| crystal | space group | case | method | result | expt. |
|---|---|---|---|---|---|
| Cu2ScLuSi2 | P-3m1 | 1 + 1 superlattice | rMS-RPBEl | density of electronic states g(E) within roughly 0.4 eV on either side of the Fermi level 0.414 states/eV per atom | - |
| Co2ZrSi2 | I4/mmm | - | BLYP | density of electronic states g(E) within roughly 0.4 eV on either side of the Fermi level 0.584 states/eV per atom | - |
| theta-TaN | P-6m2 | - | DFT-PBEsol | density of electronic states g(E) within roughly 0.4 eV on either side of the Fermi level 0.063 states/eV per atom | - |
| UAsSe | P4/nmm | - | DFT (LDA) | density of electronic states g(E) within roughly 0.4 eV on either side of the Fermi level 1.936 states/eV per atom; spin polarization near EF 75.18 %; maximum spin magnetic moment on a single atom 1.923 μB | ordered moment = 1.5 μB (ZrSiS type, for U) |
| Nb2Te2Se | C2/m | - | WC | density of electronic states g(E) within roughly 0.4 eV on either side of the Fermi level 0.428 states/eV per atom | - |
| Cd2ZnNb | P4/mmm | - | DFT-PBEsol | density of electronic states g(E) within roughly 0.4 eV on either side of the Fermi level 0.439 states/eV per atom | - |
| CoNbTaTi | F-43m | - | DFT-HSE06 | density of electronic states g(E) within roughly 0.4 eV on either side of the Fermi level 0.817 states/eV per atom | - |
| W2Pt2AlCu | P21/m | 2 + 2 superlattice | DFT-PBEsol | density of electronic states g(E) within roughly 0.4 eV on either side of the Fermi level 0.535 states/eV per atom | - |